DFT results

WMoS3Se (No. 156), +0.8% (0001) biaxial strain; rev-vdW-DF2; strain energy: 2.040 meV atom⁻¹; average in-plane normal stress (+ tensile, − compressive): 2.145 GPa
cubic double perovskite Sr2MgWO6, ε_biax = +3.6% in the (001) plane, all other strains zero; r²SCAN; strain energy: 29.84 meV atom⁻¹; average in-plane normal stress (+ tensile, − compressive): 10.01 GPa
In8PAs7 (I-42m), +1.5% biaxial strain in the (110) plane; GGA-PBEsol; strain energy: 3.816 meV atom⁻¹; average in-plane normal stress (+ tensile, − compressive): 1.574 GPa
vacancy-ordered double perovskite K2PtBr6 (No. 225), -1.5% (001) biaxial strain; GGA-PBEsol; strain energy: 1.330 meV atom⁻¹; average in-plane normal stress (+ tensile, − compressive): -0.504 GPa
InGa2AlO6 (R3), +3.38% shear strain between [0001] and [11-20]; MACE-MPA-0 (machine-learned potential); strain energy: 2.703 meV atom⁻¹; shear stress component: 2.470 GPa
ordered AlP0.5As0.5 (No. 156), -2% (0001) biaxial strain; GFN1-xTB (tight binding); strain energy: 8.269 meV atom⁻¹; average in-plane normal stress (+ tensile, − compressive): -3.177 GPa
FeGa3 (No. 136), +2.4% (001) biaxial strain; GGA-PBEsol; strain energy: 10.36 meV atom⁻¹; average in-plane normal stress (+ tensile, − compressive): 4.333 GPa
C2Si3 (Cm), -1.2% uniaxial strain along [100]; MACE-MPA-0 (machine-learned potential); strain energy: 1.085 meV atom⁻¹; uniaxial stress (+ tensile, − compressive): -2.450 GPa
Fe2CoNi (No. 123), -1% (001) biaxial strain; MEAM (force field); strain energy: 0.701 meV atom⁻¹; average in-plane normal stress (+ tensile, − compressive): -0.926 GPa
Al3As2Sb (No. 8), ε_biax = +3% in the (001) plane, all other strains zero; GGA-PBEsol; strain energy: 19.70 meV atom⁻¹; average in-plane normal stress (+ tensile, − compressive): 4.011 GPa
cubic AgTaO3, -1% (001) biaxial strain; GGA-PBEsol; strain energy: 4.370 meV atom⁻¹; average in-plane normal stress (+ tensile, − compressive): -5.430 GPa
BaYAs (No. 139), +2% (110) biaxial strain; PET-OMAD-S (machine-learned potential); strain energy: 8.626 meV atom⁻¹; average in-plane normal stress (+ tensile, − compressive): 2.462 GPa
AlNbO4 (No. 65), +2% uniaxial strain parallel to [001]; r²SCAN; strain energy: 4.911 meV atom⁻¹; uniaxial stress (+ tensile, − compressive): 7.610 GPa
cryolite-type Na3ScCl6, -0.8% (001) biaxial strain; GGA-PBE; strain energy: 0.427 meV atom⁻¹; average in-plane normal stress (+ tensile, − compressive): -0.350 GPa
In2GaSe3, sheet, +0.5% uniaxial strain along a shortest lattice vector; GGA-PBEsol; strain energy: 0.123 meV atom⁻¹; 2D uniaxial stress σ (positive in tension): 0.276 N/m
Ba2ZrTiO6 (No. 225), +1% uniaxial strain parallel to [001]; TPSS (remark: doubtful: it includes the strain energy of another functional's geometry); strain energy: -1.093 meV atom⁻¹